BEEF-vdW on rev-vdW-DF2 geometries run on unmodified molybdenum (110), ordered monolayer of the phosphonic acid C6H6F9O3P (R-PO(OH)2 → RPO3H* + ½ H2, R = 1H,1H,2H,2H-perfluorohexyl), 2.38 molecules/nm², 1 per cell (remark: this kind of calculation missed its lab check; such changes were mostly too negative) finished: overlayer-induced change in work function ΔW = 0.10 eV
optB88-vdW on rev-vdW-DF2 geometries run on unmodified silver (111), ordered monolayer of the thiol C18H38S (R-SH → RS* + ½ H2, R = octadecyl), 4.63 molecules/nm², 1 per cell (remark: this kind of calculation missed its lab check; without the metal adatoms that real thiolates bind; such changes were mostly too negative; noisy by about 0.05 eV) finished: overlayer-induced change in work function ΔW = -0.54 eV